Q: What does r2SCAN+U give for BFe₂LiO₅ (No. 55)?
A: The modulus of rigidity is 70 GPa and the modulus of elasticity is 181 GPa.